formula; symmetry; system; theory; remark; result; experimental value
ordered Mg0.8Zn0.2O; I4/m, No. 87; +1.5% (100) biaxial strain; r2SCAN meta-GGA; -; "lattice constant c 4.272 Å; density 4.227 g/cm³; mean distance to the nearest neighbour 2.082 Å; shortest distance from Zn to its first shell of neighbours 2.116 Å; longest distance from Zn to its first shell of neighbours 2.175 Å; strain normal to the (100) plane -0.960 %"; -
Mg3IrAu2; P4/mmm, No. 123; -; DFT (PBEsol); -; volume 16 Å³/atom; -
GaGeAs; R-3m; -; r2SCAN meta-GGA; -; volume 23 Å³/atom; -
ordered ZrIn0.5Al0.5; P4/mmm, No. 123; -; DFT (PBEsol); without LO-TO splitting; top optical phonon 308 cm-1; -
Zr2InC; R3m, No. 160; -; PET-MAD-S 1.6 (machine-learned potential); -; volume 18 Å³/atom; -
Hf2Zr2CN3; Pmmm, No. 47; -; AM05; -; volume 12 Å³/atom; -
CdZn3TeSSe2; Amm2, No. 38; -; r2SCAN meta-GGA; -; volume 25 Å³/atom; -
InGa5Sb3As3; P3m1; -; r2SCAN meta-GGA; -; volume 27 Å³/atom; -
Rb3CuI2; Immm, No. 71; +1.5% equibiaxial strain in (001), other strain components zero; r2SCAN meta-GGA; without LO-TO splitting; top optical phonon 76 cm-1; -
Ba2Bi2O2S3; C2/m, No. 12; -2.25% equibiaxial strain in (100), other strain components zero; HSE06 hybrid DFT; -; theoretical smallest direct gap 2.404 eV; -
niobium germanium carbide MAX phase; -; -; HSE06 hybrid DFT; -; theoretical band gap 0.0 eV; band gap 0 eV (a metal, no gap)
Y4N2O3; C2/m, No. 12; -; DFT (PBEsol); -; energy of formation -2.6 eV/atom; -
YZrCu2Ge2; P-6m2, No. 187; -; SOGGA11; -; density of states within about 0.2 eV of the Fermi level 0.412 states/eV per atom; -
ZrTiZnGa; I-4m2, No. 119; -; HSE06 hybrid DFT; -; bulk modulus 114 GPa; -
CaHfGeO5; C2/c, No. 15; -; r2SCAN meta-GGA; -; static permittivity 21; -
MgCd2WO6; R3, No. 146; fixed MgZn2WO6 cell; r2SCAN meta-GGA; -; lowest optical phonon at the zone centre (negative if imaginary) 57.77 cm⁻¹; -
Sr2PtAl; R3m, No. 160; -; r2SCAN meta-GGA; without LO-TO splitting; top optical phonon 300 cm-1; -
zirconium monogermanide; Cmcm, No. 63; fixed ZrSi cell; DFT-LDA; without LO-TO splitting; top optical phonon 288 cm-1; -
GeBi2Se4; R-3m, No. 166; at a pressure of 1.5 GPa; RS-DDH; -; theoretical smallest direct gap 0.471 eV; -
Cd6TiO8; Fm-3m, No. 225; -; MS0; -; mean electron mass 0.21 m_e; -
Ti2TaB6; P6/mmm, No. 191; -; DFT (PBEsol); -; "density of states within about 0.2 eV of the Fermi level 0.213 states/eV per atom; shear modulus (Hill average) 255.3 GPa; Young's modulus (Hill average) 589.8 GPa; elastic constant C11 659.1 GPa; elastic constant C12 97.60 GPa; elastic constant C13 146.3 GPa"; -
LaAuInGa2; Imm2, No. 44; -; r2SCAN+SOC; -; density of states within about 0.2 eV of the Fermi level 0.264 states/eV per atom; -
V3WGa2C2; P3m1; -; r2SCAN meta-GGA; -; density of states within about 0.2 eV of the Fermi level 0.540 states/eV per atom; -
Rb3K3Hg3Te2Se; Imm2, No. 44; -; r2SCAN meta-GGA; -; "highest zone-centre vibration of the computed cell 112.0 cm⁻¹; energy of mixing from RbKHgTe and RbKHgSe in the F-43m structure -0.905 meV/atom"; -
Li3Ti3Ir3SnSi2; Imm2, No. 44; +2.25% (100) biaxial strain; r2SCAN meta-GGA; without LO-TO splitting; top optical phonon 481 cm-1; -
BaSrNb2O6; Fm-3m, No. 225; at a pressure of 7.5 GPa; r2SCAN+SOC; -; volume 13 Å³/atom; -
Hf2N2S; Immm; -; WC; doubtful: it includes the strain energy of another functional's geometry; energy relative to the P63/mmc structure 72.18 meV/atom; -
ScAuZn2; Fm-3m; -; optB86b-vdW; -; theoretical band gap 0.0 eV; -
CuIn4; Pm-3m, No. 221; -; DFT (PBEsol); doubtful; density of states within about 0.2 eV of the Fermi level 0.376 states/eV per atom; -
NaYRuH6; F-43m, No. 216; -; DFT (PBEsol); without LO-TO splitting; top optical phonon 1850 cm-1; -
Au2AsPO8; C2, No. 5; uniaxially strained by +3.6% along [010]; r2SCAN meta-GGA; -; static permittivity 6; -
LuNi2P2; P-3m1, No. 164; -; PET-OMat-S (machine-learned potential); -; energy of formation -0.9 eV/atom; -